At the PBEsol + Boltzmann transport with a constant mean free path level, Hg₂Na (space group P6/mmm, No. 191) (r2SCAN structure) (remark: the same calculation in r2SCAN missed its lab check; the lattice has imaginary phonons at 295 K in one or more functionals) shows an effective carrier density derived from the magnitude of the averaged Hall coefficient at 295 K of 28.9 ×10²² cm⁻³ and a μH(295 K) per nm of mean free path of 0.165 cm²/Vs.
At the DFT-r2SCAN level, an O atom (bonded to 1 In, 1 Ga and 2 Zn; 3.94 Å from the defect) at interstitial H (charge -1; as a hydroxyl; nearest metals Zn at 2.6 Å, In at 2.7 Å, In at 2.7 Å, In at 2.7 Å and In at 2.9 Å) in amorphous phase of InGaZnO₄ (270 K/ps quench) (remark: such values missed their lab check; a learned potential made the glass; it may ionize in a larger cell; metals trap two of the electrons, and in HSE06 such forms are almost never as stable as charge +1) shows a nuclear quadrupole coupling constant C_Q of ¹⁷O of -2.66 MHz and an EFG asymmetry parameter η of 0.69.
According to HSE06 (relaxed in HSE06), an interstitial O₂ molecule in amorphous In-Ga-Zn oxide (In:Ga:Zn = 1:3:6) (at a site beside a void where it rests at charge 0 as a triplet O2 molecule, with O bonded to no metal, and O bonded to no metal, Fermi level at the conduction band minimum, against O2 gas) (remark: a learned potential made the glass; not checked against measurements, and a related check on crystals missed; without dispersion; one site in one model; includes a lasting rearrangement of the glass) has an energy of formation for charge state -1 of 0.07 eV and an energy of formation for charge state -2 of -0.65 eV.
At the ωB97M-V/SMD//B3LYP-D4 level, the aqueous cleavage of the Si-N bond of Si(OH)3-NHCH3 (a cluster model of SiCN) by F⁻ (3 further explicit waters, etchant at 1 mol/L, associative path) (remark: this method missed its lab check) shows a ΔE_elec of the adduct intermediate Int3 vs. separated reactants of -69.4 kJ mol⁻¹, an electronic energy of TS4 (Si–N bond cleavage) relative to the separated reactants of -54.5 kJ mol⁻¹ and an E_elec(PC) rel. to isolated reactants of -82.2 kJ mol⁻¹.
According to PBE0-D3(BJ)//ωB97X-D3(BJ), the gas-phase dissociative electron attachment e⁻ + HfCl3(Me-amd) → HfCl2(Me-amd) + Cl⁻ (Me-amd: N,N'-dimethylacetamidinato) (remark: not checked against measurements) has a 0 K thermochemical limit for the reaction of 1.63 eV.
At the PBEsol on HSE06 geometries level, the Pt_Si defect in diamond cubic Si (space group Fd3̄m, No. 227) (charge -1, spin 1/2, about C1 symmetry, nucleus: Si with 1 Pt at 2.31 Å and 3 Si at 2.31 to 2.41 Å, 2.31 Å from the atom with the most spin) (remark: not the lowest state that a search found; the ground state is unsure; rough, as it's sensitive to the k-mesh; the isotropic part lacks core polarization) shows an isotropic part of the ²⁹Si hyperfine tensor of 8.47 MHz and a silicon-29 dipolar hyperfine coupling constant (A∥ − A_iso)/2 of 0.47 MHz.
At the DFT-PBEsol level, Cu (space group Fm-3m) (in tension along [221], other stresses relaxed) (remark: the same calculation in r2SCAN missed its lab check) shows an ideal strength in tension (first peak of the true stress vs. strain curve) of 7.12 GPa.
According to DFT-r2SCAN, a Zn atom (neighbours O at 1.92, 2.12 and 2.13 Å; H at 1.72 Å; nearest metal Zn at 2.97 Å; 1.72 Å from the defect) at an O vacancy holding one H (charge -1; as H on metal; the missing O was bonded to 2 In and 2 Zn; nearest metals In at 1.7 Å, Zn at 1.9 Å, Zn at 2.0 Å, Zn at 2.6 Å and Zn at 3.3 Å) in a-InGaZnO (In:Ga:Zn = 1:1:2) (remark: not checked against measurements; a learned potential made the glass; it may ionize in a larger cell; metals trap two of the electrons, and in HSE06 such forms are almost never as stable as charge +1; includes a lasting rearrangement of the glass; without the cell's charged background, about 0.2 eV higher per unit of positive charge; with the core hole its sign may differ) has an initial-state chemical shift of the Zn 1s binding energy from its mean in the defect-free film of 0.22 eV and a Zn 1s binding energy shift in the initial-state approximation, relative to the same atom without the defect of 0.18 eV.
According to DD-RSH-CAM, the Fᵢ defect in WO₃ (space group P2₁/c, No. 14) (remark: a lower state may be missing; this method missed its lab check) has a lowest stable charge state of -1 e.
According to ωB97M-V//ωB97X-D3(BJ), loss of H⁻ from gaseous GaH₃(CO)⁻ to give GaH₂(CO) (remark: not checked against measurements) has a reaction energy for dissociation at 0 K of 3.02 eV.
At the r2SCAN + a Boltzmann-Landauer line model level, a polycrystalline CsCl-type IrAl interconnect line with no liner (trench twice as deep as wide, 295 K, diffuse walls, grains as long as the conductor is wide) (remark: not checked against measurements; some of the line model's inputs missed their lab checks; the functionals differ widely on the bulk resistivity) shows a resistivity from phonon scattering of 3.15 μΩ cm, a resistivity added by wall scattering (10 nm wide trench) of 20.4 μΩ cm and a resistivity added by wall scattering (20 nm wide trench) of 11.2 μΩ cm.
At the r2SCAN+rVV10 level, the reaction HfCp(NMe2)3 → Hf(C5H5)(NMe2)2* + NMe2* (HfCp(NMe2)3 = (cyclopentadienyl)tris(dimethylamido)hafnium) at a full inhibitor layer of iodoethane (bound by EtI → C2H4* + I* + ½ H2; 2.7 per nm²) on W(110) (clean surface) (1.48 nm² cell) (remark: the inhibitors move aside, over an unknown barrier) shows a Bader charge of the reacting W atom at the transition state of 0.32 e, a Bader charge of the reacting Hf atom at the transition state of 2.29 e and a Bader charge of the reacting N atom at the transition state of -1.17 e.
According to one-shot HSE06 on r2SCAN+rVV10 orbitals and geometries, an isolated slab with 5 metal-atom layers built from bulk non-polar Pbcn HfO₂ in the (111) orientation (indexed on a 4.9 × 5.7 × 5.2 Å cell, in-plane lattice relaxed, with areas as cut, bare) (remark: not checked against measurements; the film left that phase as it relaxed, and what it became depends on the search) has a slab energy in excess of the bulk crystal divided by the total area of both surfaces of 1.085 J m⁻² and an E_rel (reference: bulk monoclinic P21/c) of 391.4 meV per cation.
According to rev-vdW-DF2//r2SCAN+rVV10, the reaction C6H11* + H2 → C6H12 + H* at a full inhibitor layer of 3-hexyne (bound by hexyne + H* → C6H11*; 2.8 per nm²) on Cu₂O(100) with 5.6 bridging OH/nm² (model of native copper oxide) (1.43 nm² cell) (remark: r2SCAN+rVV10 missed its lab check on layers' densities and losses; the gaseous product is hardly bound there) has a reaction energy to the adsorbed products, relative to the separated reactants of 0.92 eV.
According to ωB97X-D3(BJ), gaseous ReO(OMe)⁺ (quartet, cation of: methoxooxorhenium) has a Hirshfeld atomic charge of Re of 1.02 e, a Hirshfeld charge on the terminal O atom bonded to the central Re of -0.17 e, a Hirshfeld charge of the OMe group of 0.14 e, an unpaired spin population on rhenium from Hirshfeld analysis of 2.84, a Hirshfeld spin population ρ_spin of the single-atom O substituent on the central Re of 0.06 and an OCH3 group spin population (Hirshfeld) of 0.10.
According to ωB97M-V//ωB97X-D3(BJ), the gas-phase dissociative ionization e⁻ + Ru(dmbd) → Ru⁺ + dmbd + 2 e⁻ (dmbd: 2,3-dimethylbutadiene) (remark: not checked against measurements; unsure, as CCSD(T) disagrees; an atom's spin-orbit lowering may be too small) has a 0 K thermochemical limit for the reaction of 9.24 eV.